formula, symmetry, system, method, remark, result
overlayer of SiCl on Si-terminated C54-phase TiSi2(111), -, 1.36 nm² surface supercell, rev-vdW-DF2, not checked against measurements, "Ē_f per adsorbate (θ = 0.7 nm⁻², zero of energy: SiH4(g), HCl(g), H2(g)) -1.02 eV; Ē_f per adsorbate (θ = 7.3 nm⁻², zero of energy: SiH4(g), HCl(g), H2(g)) -1.25 eV"
HNCO on the (101) face of low-cristobalite SiO2 bearing 4.9 single silanol groups per nm², -, "molecular adsorbate, areal density 0.61 nm⁻²", r²SCAN+rVV10, "at best metastable, as a reacted form is lower in r2SCAN+rVV10", smallest H-acceptor separation among adsorbate-donated N-H···O hydrogen bonds 1.81 Å; largest Δd(N-H) on adsorption 0.018 Å; largest Δd(C-N) on adsorption -0.017 Å; largest Δd(C-O) on adsorption 0.015 Å
bare AlN (10-10) substrate, -, "C atom (bonded to 3 H and N; one of 4 alike) of intact adsorbed SiMe2(NMe2)2, surface coverage 1.08 nm⁻²", r²SCAN on r²SCAN+rVV10 geometries, "at best metastable, as a reacted form is lower", "ground-state Bader charge of C 0.24 e; Bader charge on core-ionised C, counting the hole's positive charge -0.81 e; gain in QTAIM electron population of the adsorbate due to the core hole (exaggerates the charge transfer) 0.14; spread of the C 1s initial-state shifts across like atoms (highest minus lowest) 0.12 eV"
AlPdY, Pnma, "structure optimized with r2SCAN, axes chosen so that c > a > b", r²SCAN with spin–orbit coupling + Boltzmann transport with a constant mean free path, the same calculation in r2SCAN missed its lab check; a component's sign depends on the scattering that is assumed, "295 K ordinary Hall coeff. (low field, B along a, − for electrons, + for holes) -1.89 ×10⁻¹⁰ m³/C; normal Hall coefficient at 295 K (low field along b, negative for n-type conduction) -6.29 ×10⁻¹⁰ m³/C; ordinary Hall resistivity per unit field ρ_H/B at 295 K for weak B along c (negative for electron-like conduction) 3.43 ×10⁻¹⁰ m³/C; ordinary ⟨R_H⟩ (295 K, B → 0, orientation average) -1.58 ×10⁻¹⁰ m³/C"
a-InGaZnO4 at a low density of 5.53 g/cm³, -, "In atom (bonded to 6 O; 3.59 Å from the defect) at interstitial H (charge -1; as H on metal; nearest metals Zn at 1.8 Å, In at 1.9 Å, Ga at 2.6 Å, Zn at 2.7 Å and Ga at 3.4 Å)", HSE06 on r²SCAN geometries, "such values missed their lab check, which had only other elements; a learned potential made the glass; usually not the lowest form at this charge", indium-115 quadrupolar coupling C_Q -208 MHz
Si4O5N2 glass, -, "one CO2 molecule, at rest in the deepest energy well of a single cell, centered 2.7 Å from the closest atom of the undisturbed matrix, with a closest contact of 2.74 Å between C and O", r²SCAN+rVV10, "a learned potential made the glass; for the intact gas, which may also react with the glass", total Bader charge of the molecule -0.03 e; longest molecular bond length 1.174 Å; maximum host-atom displacement 0.05 Å; E_strain (glass) 0.03 eV
Ge-doped polar orthorhombic ZrO2 (Pca2₁) with Ge on 6.25% of cation sites, -, "(001) film, -3% biaxial strain, Zr30Ge2O64 SQS cell, homogeneous polarization switching via Pbcm with O crossing the cation planes", DFT-LDA, the same calculation in r2SCAN+rVV10 missed its lab check; real films switch at far lower fields, "E_c,int from the path's maximum slope, forward direction 10.8 MV/cm; backward-switching intrinsic E_c, from the steepest gradient of the energy–polarization path 11.3 MV/cm"
otherwise clean GaAs(111)A-2×2, -, "reaction CH3* → CH3(g) (desorption of a radical) at a surface Ga atom, adjacent to a bare arsenic site, in-plane cell area 1.66 nm²", r²SCAN+rVV10, not checked against measurements, reaction energy for desorption 1.50 eV
gas-phase ion-pair formation e⁻ + B(allyl)Me2 → BMe2⁺ + allyl⁻ + e⁻, -, -, ωB97M-V//ωB97X-D3(BJ), not checked against measurements, "E_th (thermochemical, 0 K) 9.17 eV"
surface reaction N2H4* + Br* ⟶ NH2NH* + HBr* on the N/Ti-terminated TiN(100) slab, -, -, harmonic transition-state theory on rev-vdW-DF2, "this method missed its lab check on barriers; freeing the products takes more than this barrier; a lower minimum lies just before the saddle; only an estimate, as no saddle converged; a reactant or product has no intact minimum", "log₁₀(k_1/s⁻¹), forward step, per site with θ = 1 for each adsorbed reactant, T = 200 °C -0.4; log₁₀(k_1/s⁻¹), forward step, per site with θ = 1 for each adsorbed reactant, T = 300 °C 2.2; log₁₀(k_1/s⁻¹), forward step, per site with θ = 1 for each adsorbed reactant, T = 400 °C 4.0"
bulk P4mm BaTiO3, -, at -2% biaxial strain in its (001) plane, r²SCAN+rVV10, not checked against measurements, edge a of its 5-atom cell 3.886 Å; edge b of its 5-atom cell 3.886 Å; edge c of its 5-atom cell 4.187 Å
pristine α-Al2O3(0001), -, "surface O atom (bonded to H and 3 Al; 0.1 Å below the adsorbate-free surface's top heavy atom) beside reacted HBr (split into Br (on Al) and H (on O)), surface coverage 0.73 nm⁻²", r²SCAN+rVV10, other products may be lower, O-H bond distance 0.97 Å; min. O-Al bond distance 1.88 Å; max. O-Al bond distance 2.08 Å
reaction CHClBr2(g) + e⁻ → CHClBr⁻(g) + Br(g), -, -, r²SCAN-D4//ωB97X-D3(BJ), not checked against measurements, "E_th (thermochemical, 0 K) 1.00 eV"
"tetragonal (P42/nmc) Hf0.5Zr0.5O2 with La on 6.25% of the cation sites, Sc on 6.25% of the cation sites and compensating vacancies on 3.12% of the O sites", -, "stress-free, one quasi-random Hf14Zr14La2Sc2O62 cell", HSE06 on r²SCAN+rVV10 geometries, not checked against measurements; the polar phase is strongly distorted, "offset of the highest occupied level from that of the polar Pca2_1 phase, aligned at the anions 0.13 eV; conduction band minimum relative to that of the polar Pca21 phase (aligned at the anions) 0.29 eV"
heavily niobium-doped SnO2 (P42/mnm) with 3.12% tin-site substitution (8.6×10²⁰ cm⁻³), -, "without spin-orbit coupling, periodic arrangement of neutral dopant atoms, undoped bulk r2SCAN cell dimensions", LAK on r²SCAN geometries, "the same calculation in HSE06 missed its lab check; dopant states pin the Fermi level, so the carrier count is an estimate", ε_F − ε_v 2.820 eV; blue shift of the absorption edge 0.706 eV; optical effective mass of the conduction electrons 0.315 mₑ; bare plasma frequency ω_p 1.06 eV
borophosphosilicate glass with three B and two P to 14 Si (modelled as Si28B6P4O75), -, "reaction P-O + H2O → P-OH + H-O of one molecule with one P-O bond, at one 1.57 Å bond picked as typical, with the attacked P bonded to 4 O, and the leaving O to 1 P and 1 Si at an angle of 127° to the bond, at the transition state", r²SCAN+rVV10, the glass is a bond-switching model; other bonds change too; the highest of 3 saddles; the H passes by way of another atom; a higher saddle may lie on the way, Bader charge on P at the site of attack 3.76 e; atoms-in-molecules (AIM) net charge of the leaving oxygen -1.52 e; Bader charge on the O atom of the molecule -1.40 e; q_Bader(transferred H) 0.68 e